Calculated properties

## a-InGaZnO (In:Ga:Zn = 1:2:1), O atom (neighbours Ga at 1.85 Å (which has 4 O), Zn at 1.94 Å (5 O), In at 2.10 Å (6 O); H at 2.10 Å; 2.1 Å from the defect) at interstitial H (charge 0; as unbonded H; nearest metals Zn at 2.3 Å, Ga at 2.5 Å, Zn at 2.7 Å, Ga at 2.7 Å and In at 2.7 Å)
r2SCAN results
remark: a learned potential made the glass; this form is never the stable one in HSE06
atomic s spin population ρ_s in the PAW sphere: 0.008 electrons
spin-up minus spin-down p occupancy of the atom's PAW sphere: 0.091 electrons